Computed values

* acetylacetone (enol) adsorbed on bare IrO2(110), coverage 0.83 per nm², intact: vdW-DF2 (remark: the thin slab distorts; at best metastable, as a reacted form is lower in r2SCAN+rVV10) shortest bond from adsorbate C to surface Ir 2.15 Å